{"compound": "SrV2O6", "space_group": "C2/c", "system": "(001) surface, 8.4 Å film", "method": "vdW-DF2", "ionization energy [eV]": 6.97}
{"compound": "CaAs (calcium arsenide)", "space_group": "P-62m, no. 189", "system": "(10-10) face, 4.5 Å thin film", "method": "r²SCAN", "ionization energy [eV]": 2.84}
{"compound": "LiOsF6", "space_group": "R-3", "system": "(10-10) surface, 4.6 Å film", "method": "mBEEF", "ionization energy [eV]": 8.32}
{"compound": "(11-20)-oriented Al2B2P3Sb surface", "space_group": "R3m, no. 160", "system": "9.1 Å thin film", "method": "r²SCAN", "ionization energy [eV]": 5.16}
{"compound": "tungsten ditelluride (WTe2)", "space_group": "P-6m2, no. 187", "system": "sheet, layer count 2", "method": "HSE06", "ionization energy [eV]": 4.96}
{"compound": "Cd2ZnSe3 (cadmium zinc selenide)", "space_group": "P31m, no. 157", "system": "(10-10) face, 12.6 Å thin film", "method": "WC", "ionization energy [eV]": 5.74}
{"compound": "LiAgC2 (lithium silver carbide)", "space_group": "P-6m2, no. 187", "system": "(11-20) face, 5.6 Å thin film", "method": "LDA", "ionization energy [eV]": 6.15}
{"compound": "gallium diiodide (GaI2)", "space_group": "C2, no. 5", "system": "(100) face, 12.4 Å thin film", "method": "r²SCAN+rVV10", "ionization energy [eV]": 6.60}
{"compound": "bismuth selenoiodide (BiSeI)", "space_group": "P2_1/m, no. 11", "system": "sheet, layer count 3", "observed": "BiSeI (Pnma): ionisation energy 6.3 eV (approximate, BiOI contamination on sample surface)", "method": "rVV10", "ionization energy [eV]": 6.09}
{"compound": "Ga2Al3P5", "space_group": "C2", "system": "(100) surface, 8.6 Å film", "method": "PBEsol", "ionization energy [eV]": 5.21}
{"compound": "(110)-oriented m-hafnium oxide surface", "system": "3.6 Å thin film", "method": "TM", "ionization energy [eV]": 6.57}
{"compound": "CrPS3Te", "system": "Co substituting for Cr in a sheet, 1 in 6", "method": "HSE06", "ionization energy [eV]": 6.55}
{"compound": "SrNiF4", "space_group": "Cmc21", "system": "(010) surface, 21.5 Å film", "method": "LDA", "remark": "not the ground state", "ionization energy [eV]": 5.24}
{"compound": "Rb2NaMnF6", "space_group": "I4/mmm", "system": "(100) surface, 8.8 Å film", "method": "HISS", "ionization energy [eV]": 8.19}
{"compound": "Bi2SSe2", "space_group": "Pnma", "system": "(001) surface, 5.8 Å film", "method": "r²SCAN+rVV10", "ionization energy [eV]": 5.40}
{"compound": "YAuSi (yttrium gold silicide)", "space_group": "P6_3mc, no. 186", "system": "(11-20) face, 4.3 Å thin film", "method": "r²SCAN+D3(BJ)-ATM+SOC", "ionization energy [eV]": 4.26}
{"compound": "ScIn3GaN5 (scandium indium gallium nitride)", "space_group": "Imm2, no. 44", "system": "(100) face, 5.2 Å thin film", "method": "HSE06", "remark": "doubtful: the cells may differ in a second way, such as a distortion that only some of them made, so their differences needn't come from the stated change", "ionization energy [eV]": 4.79}
{"compound": "Pb2AuI7 (lead gold iodide)", "space_group": "P-1, no. 2", "system": "(100) face, 4.3 Å thin film", "method": "r²SCAN", "ionization energy [eV]": 6.28}
{"compound": "SnGeS3", "space_group": "P2_1/c, no. 14", "system": "sheet, layer count 2", "method": "rVV10", "ionization energy [eV]": 5.73}
{"compound": "ScAgTe2", "space_group": "P-3m1", "system": "(11-20) surface, 10.4 Å film", "method": "SOGGA", "ionization energy [eV]": 5.07}
{"compound": "(100)-oriented Ca2CdAsBi surface", "space_group": "Cmc2_1, no. 36", "system": "6.7 Å thin film", "method": "PBEsol", "ionization energy [eV]": 3.96}
{"compound": "Cs3Rb2I5 (cesium rubidium iodide)", "space_group": "C2/m, no. 12", "system": "(100) face, 22.9 Å thin film", "method": "r²SCAN", "ionization energy [eV]": 5.01}
{"compound": "(010)-oriented HgAg2SiS3Se surface", "space_group": "Cm, no. 8", "system": "11.8 Å thin film", "method": "WC", "ionization energy [eV]": 5.76}
{"compound": "Ti2VSn2S10 (titanium vanadium tin sulfide)", "space_group": "C2/m, no. 12", "system": "sheet, layer count 2", "method": "r²SCAN", "ionization energy [eV]": 6.47}
{"compound": "PdN2O6", "space_group": "P2_1/c, no. 14", "system": "sheet, 1-layer-thick film", "method": "r²SCAN+rVV10", "ionization energy [eV]": 7.27}
{"compound": "Pt4S3Se3Te2", "space_group": "Cm, no. 8", "system": "sheet, 1-layer-thick film", "method": "HSE06+D3(BJ)", "remark": "doubtful", "ionization energy [eV]": 5.50}
{"compound": "magnesium hafnate (MgHfO3)", "space_group": "R-3, no. 148", "system": "(10-11) face, 17.5 Å thin film", "method": "mTASK", "ionization energy [eV]": 6.22}
{"compound": "Si2Te2I", "space_group": "P-1", "system": "sheet, 1 layer", "method": "rVV10", "ionization energy [eV]": 4.99}
{"compound": "RbLi2F3 (rubidium lithium fluoride)", "space_group": "Immm, no. 71", "system": "(100) face, 3.8 Å thin film", "method": "r²SCAN", "ionization energy [eV]": 7.25}
{"compound": "CaWO4", "space_group": "I41/a", "system": "(101) surface, 14.2 Å film", "method": "HISS", "ionization energy [eV]": 7.96}
{"compound": "lead selenide (PbSe)", "space_group": "P6_3/mmc, no. 194", "system": "(10-10) face, 14.6 Å thin film", "method": "r²SCAN", "ionization energy [eV]": 4.77}
{"compound": "PbFI", "space_group": "P4/nmm", "system": "sheet, 2 layers", "method": "HSEsol", "ionization energy [eV]": 7.03}